## LuPdGe (lutetium palladium germanide) (Imm2), structure optimized with r2SCAN, axes chosen so that b > c > a
r2SCAN+SOC + Boltzmann transport with a constant mean free path results
remark: the same calculation in r2SCAN missed its lab check; so anisotropic that a polycrystal's value can lie far from the mean
apparent carrier density 1/(e·abs(⟨RH⟩)) at 295 K: 1.43 ×10²² cm⁻³
μH(295 K) per nm of mean free path: 1.67 cm²/Vs